Within DFT-HSE06, Ni6Ag2SnPb11 (Pm) is found to have a calculated VBM–CBM gap of 0.0 eV.

Within DFT-HSE06, a film with its surfaces parallel to the (001) planes of CrRh2 (ca. 11 Å thick, outermost chromium exchanged for vanadium) is found to have a calculated VBM–CBM gap of 0.0 eV.